{"formula": "pyrochlore Lu₂Sn₂O₇", "xc": "MACE-MPA-0 (machine-learned potential)", "formation enthalpy [eV per atom]": -2.8}
{"formula": "Mn₃FeAl₄", "sg": "P4/mmm", "case": "gallium substituting for iron, on 1 of 4 sublattice sites", "xc": "MACE-MPA-0 (machine-learned potential)", "ΔE_sub [eV]": 1.0}
{"formula": "Ir₅CuAl₄", "sg": "P4/mmm", "case": "(110) face, slab thickness = 4.2 Å", "xc": "PBEsol", "specific surface energy [J/m²]": 2.4}
{"formula": "Mo4Pd3Pt5", "sg": "C2", "xc": "PBEsol", "D(E) averaged from about 0.4 eV below to about 0.4 eV above E_F [states/eV per atom]": 0.619, "energy relative to the composition-weighted average of MoPt₂ and MoPd₂ in their Immm forms [meV per atom]": -14.89}
{"formula": "Pb₆SSe₄Te", "sg": "P1", "case": "neutral interstitial sulfur, 36-atom simulation cell", "xc": "PBEsol", "largest displacement magnitude among host-lattice atoms [angstrom]": 0.896}
{"formula": "Ag₂TlAlS₄", "sg": "I4̄", "xc": "PBEsol", "bulk elastic modulus [GPa]": 65}
{"formula": "Al₃BAsP₃", "sg": "Cm", "xc": "r2SCAN", "bulk elastic modulus [GPa]": 97}
{"formula": "CsK₄H₅", "sg": "C2/m", "xc": "HSE06", "atomic volume [Å^3/atom]": 25}
{"formula": "TaSi₇C₈", "sg": "Cm", "case": "neutral silicon-on-carbon antisite (site 2 of 8), 32-atom simulation cell", "xc": "MS0", "D(E) averaged from about 0.4 eV below to about 0.4 eV above E_F [states/eV per atom]": 0.100}
{"formula": "Nb₃CN₂", "sg": "R32", "case": "antimony substituting for niobium (site 1 of 2), on 1 of 24 sublattice sites", "xc": "PBEsol", "D(E) averaged from about 0.4 eV below to about 0.4 eV above E_F [states/eV per atom]": 0.364}
{"formula": "Ga8As5Sb3", "sg": "Pmm2", "case": "Te substituting for As (site 1 of 4), 1 in 10", "xc": "LDA", "remark": "doubtful: it includes the strain energy of another functional's geometry", "ΔE_sub [eV]": 0.5}
{"formula": "BiAlO₃", "sg": "P4mm", "case": "cadmium substituting for aluminum, on 1 of 8 sublattice sites", "xc": "r2SCAN+D3(BJ)-ATM", "ΔE_sub [eV]": 7.1}
{"formula": "TiNi₂Te₃", "sg": "P2₁/m", "case": "neutral titanium-on-tellurium antisite (next to 2 Ni and 2 Ti), relative to the pure elements, supercell of 24 atoms", "xc": "LDA", "remark": "doubtful: it includes the strain energy of another functional's geometry", "E_form [eV]": 2.8}
{"formula": "LaAu₆Si₂", "sg": "P4/mmm", "xc": "r2SCAN+D4", "D(E) averaged from about 0.4 eV below to about 0.4 eV above E_F [states/eV per atom]": 0.352}
{"formula": "Te", "sg": "Pm-3m", "case": "(001) surface, 13.0 Å film", "observed": "Te (phase not stated): work function = 4.95 eV (listed as electronic, not thermal, work function)", "xc": "PBEsol", "workfunction [eV]": 4.7}
{"formula": "In₇GaP₄As₄", "sg": "Pmm2", "case": "selenium substituting for arsenic (next to 4 In), on 1 of 8 sublattice sites", "xc": "r2SCAN", "remark": "doubtful", "ΔE_sub [eV]": 0.0}
{"formula": "Ba2Ag2Cu2Se3S", "sg": "Cm", "xc": "MACE-MPA-0 (machine-learned potential)", "remark": "doubtful: the cell and its end members may not have kept one structure", "energy relative to the composition-weighted average of BaAgCuSe₂ and BaAgCuS₂ in their Cmme forms [meV per atom]": 0.673}
{"formula": "Ag₂Al", "sg": "Cm", "case": "(010) face, slab thickness = 7.3 Å", "xc": "LDA", "remark": "doubtful: it includes the strain energy of another functional's geometry", "specific surface energy [J/m²]": 1.5}
{"formula": "Ti5CuNi2", "sg": "I4/mmm", "xc": "PBEsol", "formation enthalpy [eV per atom]": -0.2}
{"formula": "Sr₆Zn₅Al", "sg": "Cmmm", "case": "(010) face, slab thickness = 16.2 Å", "xc": "r2SCAN", "workfunction [eV]": 2.8}
{"formula": "RhCo", "sg": "P4mm", "case": "(110) surface, 5.5 Å film", "xc": "r2SCAN", "D(E) averaged from about 0.2 eV below to about 0.2 eV above E_F [states/eV per atom]": 1.154, "spin polarization around the Fermi energy [%]": -41.26, "largest atomic spin magnetic moment [Bohr magnetons]": 2.181}
{"formula": "Ta₂VC₂", "case": "slab cut parallel to the (112̄0) plane, thickness t ≈ 9 Å (ordered-cell indices), Ti substitution at the outermost Ta sites", "xc": "PBEsol", "workfunction [eV]": 3.3}
{"formula": "KGeF₃", "case": "slab cut parallel to the (100) plane, thickness t ≈ 14 Å (ordered-cell indices), Rb substitution at the outermost K sites", "xc": "r2SCAN", "VBM depth below vacuum [eV]": 5.0}
{"formula": "La₆Al₇", "sg": "R3̄m", "case": "(101̄1) face, slab thickness = 14.9 Å", "xc": "r2SCAN+rVV10", "D(E) averaged from about 0.2 eV below to about 0.2 eV above E_F [states/eV per atom]": 0.796}
{"formula": "Ti₅Ga₂C₃", "sg": "R3̄m", "xc": "r2SCAN", "D(E) averaged from about 0.4 eV below to about 0.4 eV above E_F [states/eV per atom]": 0.317}
{"formula": "BaIrSbO6", "sg": "P312", "case": "neutral H interstitial, 27-atom cell, from the pure elements", "xc": "r2SCAN+D3(BJ)-ATM", "remark": "doubtful: it includes the strain energy of another functional's geometry", "E_form [eV]": -0.6}
{"formula": "IrNiSi", "sg": "P4/nmm", "case": "(001) face, slab thickness = 11.9 Å", "xc": "HSE06", "remark": "doubtful: it includes the strain energy of another functional's geometry", "specific surface energy [J/m²]": 2.4}
{"formula": "BiRhBr₆", "case": "neutral bismuth-site vacancy in a sheet, relative to the pure elements, supercell of 32 atoms", "xc": "r2SCAN", "E_form [eV]": 5.1}
{"formula": "IrCuAl₂", "sg": "Cmme", "case": "tin substituting for aluminum (12-fold site), on 1 of 24 sublattice sites", "xc": "r2SCAN+SOC", "ΔE_sub [eV]": 2.7}
{"formula": "Ti3AlO", "sg": "Cmcm", "case": "neutral Al-on-Ti antisite (15-fold site), 30-atom cell", "xc": "PBEsol", "D(E) averaged from about 0.4 eV below to about 0.4 eV above E_F [states/eV per atom]": 0.603}
{"formula": "LaMn₄Al₈", "sg": "C2/m", "xc": "PBEsol+DMFT", "remark": "not the ground state", "largest paramagnetic-state d-shell local moment at long times [Bohr magnetons]": 2.323, "largest unscreened (instantaneous) d-shell local moment [Bohr magnetons]": 2.847}
{"formula": "LaRhAl₂", "sg": "Cmcm", "case": "(001) face, slab thickness = 10.9 Å", "xc": "r2SCAN+SOC", "specific surface energy [J/m²]": 1.4}